DFT results

Compound & Case & Functional & Remark & d_min(Mg-Si) at the Mg solute [Å] & d_min(Mg-Ta) at the Mg solute [Å] & d_min(Mg-Co) at the Mg solute [Å] & Bader charge of the magnesium solute [e] & Voronoi volume of the Mg solute [Å3] \\
\hline
Mg substituting for Co at the coincidence interface of Si-terminated CoSi2(111) with Ta-terminated WC-type TaN(0001) & most stable site, one solute atom per 0.86 nm², matched at 7:12 surface cells, rotated by 10.9°, TaN strained by -2.2% and -2.2% & r²SCAN & an idealized interface, with no sites tried inside the TaN & 2.58 & 2.81 & 3.31 & 1.58 & 16.4 \\